First-principles data

crystal; space group; functional; remark; result
monoclinic RbHfAsS; P2₁/c, #14; r2SCAN; -; V/N 25.7 Å³/atom
triclinic NdYGaAlO₆; P-1, #2; HSE06; 4f levels left out; "calculated lowest direct bandgap 6.63 eV; calculated E_gap with SO coupling 6.58 eV"
(011)-oriented orthorhombic Cu₆Se₃S surface; Cmm2, #35; r2SCAN; -; surface energy 0.46 J m⁻²
(013)-oriented orthorhombic YbSc₄O₆ surface; Cmcm, #63; PBEsol; -; work function Φ 3.30 eV
PbPtBr6; C2/c; r2SCAN+rVV10; -; V/N 29.6 Å³/atom
(011)-oriented orthorhombic Cs₃MoO₅ surface; Ibam, #72; the study of adsorption in HSE06+D4 (starting from r2SCAN's structures); -; HSE06+D4 adsorption energy of hydrogen -2.82 eV
tetragonal Gd₂LuMg₂Si₃O₁₁N; I-4, #82; r2SCAN; -; V/N 11.1 Å³/atom
orthorhombic NaRhPtSi; Cmcm, #63; r2SCAN; -; net magnetization 0.00 μ_B/atom